Calculated properties

HSE06 gives Al2Sr3As4 (C2/c) a theoretical minimum direct band gap of 1.78 eV and a theoretical Eg (with SOC) of 1.74 eV.
r²SCAN gives Fe12Nd2P7 (P-6) a ρ of 7.05 g/cm³, a decomposition energy (negative if stable) of 69 meV per atom and a total density of states (TDOS) at EF of 0.51 per eV per atom.
r2SCAN+rVV10, against HSE06's band edges gives Li_In in In2Ba4Te2Se5 (P4/mbm) a donor ionisation energy (EC − ED) of 2.41 eV, an EA − EV of 0.67 eV and a deepest defect level measured from the nearest band edge of 0.76 eV.
r²SCAN gives Nb3Bi (Pm-3n) a total magnetic moment per atom of 0.00 μB per atom.
r²SCAN gives interstitial H in HfTaN2 (Pbcm) a binding energy of a single interstitial H atom of -0.53 eV, an excess volume of the cell with one added H atom over the pristine cell of 2.6 Å3 and a ΔM_tot of the cell on adding one H atom of 0.00 μ_B.
r2SCAN+rVV10 predicts that SnGa3Ba (I4mm) has a ρ of 6.30 g/cm³, a decomposition energy (negative if stable) of 13 meV per atom, an atomization energy per atom of 3.45 eV per atom and a total density of states (TDOS) at EF of 0.23 per eV per atom.
r2SCAN+rVV10 predicts that the (001) surface plane of Ca2Sr2As2O (I4/mmm) has an E_surf of 0.61 J/m2.
r²SCAN predicts that the (101) surface plane of Ga16Ge8TeS7 (I-4) (remark: may be polar) has an E_surf of 0.77 J/m2.
r2SCAN+rVV10 gives SnIn2I8 (C2/m) a hydrogenic donor binding energy of 135.88 meV, a donor Bohr radius of 6.9 Å and an ε_static (point-charge screening) of 8.0.
r2SCAN+rVV10 gives Sn2CuLa3 (Pnma) a bulk modulus B of 57 GPa.
r2SCAN+rVV10 gives thortveitite-type scandium disilicate a splitting between the lowest and next conduction bands at the conduction band minimum of 0.76 eV, a minimum splitting between the top two valence bands near the VBM of 0.04 eV, a lowest hole effective mass in any crystal direction of 1.86 mₑ, a largest principal effective mass of holes of 7.64 mₑ, a magnitude of the exchange splitting of the valence band edge of 0.00 eV and an energy separation to the next band at the valence band maximum of 0.50 eV.
r²SCAN predicts that neutral V_Se in PdCuAsSe2 (P21/c) (Se-rich) has a ΔEf of 1.03 eV.
r²SCAN gives Mn5Ir (Cmmm) (remark: the magnetic order is undecided) a maximum local magnetic moment of 3.83 μ_B, a μ_0M_s of 0.42 T, a magnitude of the spin polarization at the Fermi level of 15 % and an energy of the lowest non-ferromagnetic order relative to the ferromagnetic state of -293 meV per magnetic atom.
r2SCAN+rVV10 gives Cd3TeSe2 (Fdd2) a ρ of 5.68 g/cm³, a decomposition energy (negative if stable) of 8 meV per atom and an atomization energy per atom of 2.62 eV per atom.
r²SCAN predicts that BaLa2O4 (Pnma) has a shear elastic modulus of 42 GPa and a Young modulus of 109 GPa.
PBEsol gives A15 OsMo3 a bulk modulus B of 311 GPa.